r²SCAN+rVV10 with independent particles and HSE06's gap gives ordered Rb0.75K0.25Te (space group Pbam) a spread in the absorption edge across light polarizations of 1.34 eV, an independent-particle electronic dielectric constant of 5.49, a theoretical maximum solar cell efficiency for a film 500 nm thick of 19.1 % and an optical absorption coefficient α at 589 nm of 9.78 per μm.
r²SCAN+U with independent particles and r²SCAN+U's gap gives Ta2V4O9 (space group P-3c1) a spread in the absorption edge across light polarizations of 0.05 eV, an independent-particle electronic dielectric constant of 6.57, an optical absorption coefficient α at 589 nm of 22.21 per μm and a theoretical maximum solar cell efficiency for a film 50 nm thick of 21.4 %.